Computed values

Crystal	Symmetry	Method	Result
AlScLa₂S₆	P2₁/c, monoclinic	r2SCAN	mean phonon frequency (La) 102 cm-1; mean phonon frequency (Sc) 214 cm-1; mean phonon frequency (Al) 252 cm-1; mean phonon frequency (S) 229 cm-1
LN-type SnZnO₃	-	r2SCAN	mean phonon frequency (Zn) 175 cm-1; mean phonon frequency (Sn) 212 cm-1; mean phonon frequency (O) 447 cm-1
Am₆NpO₁₂	R-3, rhombohedral	r2SCAN	mean phonon frequency 261 cm-1; Debye temperature of the mean phonon frequency 500 K; widest phonon gap 43 cm-1; zero point energy 48.5 meV/atom; isochoric specific heat at 298 K 0.215 J/(g K)
Cu₃AsS₄	I-42m, tetragonal	r2SCAN	mean phonon frequency (Cu) 120 cm-1; mean phonon frequency (As) 192 cm-1; mean phonon frequency (S) 257 cm-1